- ScSr$_{2}$O$_{3}$F(100) surface (#129), t$_{film}$ = 10.1 Å: HSE06 mean nearest-neighbour (NN) spacing 2.173 Å, z$_{max}$ − z$_{min}$ of the slab's atomic positions 8.266 Å, minimum nearest-neighbour distance 1.939 Å
- CoBaSi$_{2}$(100) surface (#59), t$_{film}$ = 3.9 Å: r²SCAN workfunction 2.35 eV
- ordered Mg$_{0.25}$Hg$_{0.25}$Zn$_{0.5}$S (#160): r2SCAN+SOC directionally averaged hole effective mass (harmonic mean) 0.542 mₑ
- La2PbI2 (P-3m1), sheet, 3 layers: SevenNet-l3i5+D3(BJ) (machine-learned potential) cleavage energy E$_{cl}$ 0.26 J m-2